Computed values

(110)-oriented LuRu<sub>3</sub>C surface (Pm-3m) by DFT-r2SCAN -> γ<sub>surf</sub> 2.66 J/m2
LiY<sub>2</sub>CCl<sub>2</sub> (P-3m1) by DFT-r2SCAN -> volume per atom 18.6 Å³/atom